Computed values

NaTl (Fd-3m), (001) surface, 9.3 Å film
functional: GGA-PBEsol
average nearest-neighbor distance: 3.234 Å
distance between the top and bottom atomic planes of the slab: 8.107 Å
shortest nearest-neighbor distance: 3.175 Å

NbSnS₄ (C2/m, No. 12), 2D sheet, 2 monolayers
functional: PBE+D3(BJ)
DOS within ~0.2 eV of E_F: 0.439 states/eV per atom

Sc₇InN₈ (C2/m, No. 12), neutral Li interstitial defect (Liᵢ), calculated in a cell of 32 atoms
functional: GGA-PBE
maximum atomic displacement in the host lattice: 0.336 Å

OsRuB₄ (Pmm2, No. 25)
functional: PET-OMat-S (machine-learned potential)
average volume per atom: 9 Å^3/atom

CoAg (P-6m2, No. 187), (11-20)-oriented surface, slab thickness = 5.3 Å
functional: WC
magnetization M: 0.9 Bohr magnetons per atom

AlGa₅Se₅S, 2D sheet
functional: PW91
remark: doubtful: it includes the strain energy of another functional's geometry
mixing energy relative to isostructural Al₆Se₅S and Ga₆Se₅S sheets: -7.641 meV atom⁻¹

Ge5SiN8 (Pm), neutral Ge vacancy (site 4 of 5), 28-atom cell
functional: GGA-PBEsol
M_tot per cell: 4 μ_B

NiO (Fm-3m, No. 225), neutral vacancy on the O sublattice (V_O), oxygen-rich, 32 atoms/cell
functional: GGA-PBEsol
remark: doubtful
formation energy: 1.6 eV

ZnSeO₃ (Pnma, No. 62)
functional: r²SCAN
calculated band gap: 4.1 eV

GaP, (110)-oriented surface, slab thickness = 7.8 Å
functional: GGA-PBE
E_vac − E_VBM: 5.4 eV
expt.: ionisation energy 5.98 eV (single crystal, (110) face, 1x1 surface)

Pd₅CdSe (P4/mmm, No. 123)
functional: LDA+SOC
DOS within ~0.4 eV of E_F: 0.375 states/eV per atom

Al₂PAs (Cm, No. 8), neutral P antisite on the As site (P_As), -3.6% biaxial strain in the (11-20) plane (cubic {110}), 36-atom supercell, referenced to the pure elements
functional: GGA-PBEsol
formation energy: -0.4 eV